DFT results

compound & space group & method & remark & spin polarisation near the Fermi level [%] \\
\hline
Al2CoRh2CrTi2 & P-4m2 & mBEEF & doubtful: the average over energy may be far from the value at the Fermi level itself, and can even change the other way & -28.88 \\